compound; space group; method; shear modulus [GPa]; Young's modulus [GPa]
Mg3BiSb; P3m1; r²SCAN+rVV10; 19; 51
Fe7Ga6; R-3m; DFT (r2SCAN); 46; 123
BaCaSn2; Amm2; DFT (r2SCAN); 19; 48
Ga4AlN5; I-4m2; DFT (r2SCAN); 116; 292